First-principles data

Crystal	System	Functional	Nearest-neighbor Ru-Al distance (shortest) [Å]	Normal expansion relative to the clean grain boundary [Å]
ruthenium on the Al sublattice at the Σ5 (310)[001] symmetric tilt grain boundary in L1₂-ordered Al3Sc	solute coverage 0.95 atoms/nm²	r2SCAN meta-GGA	2.45	-0.05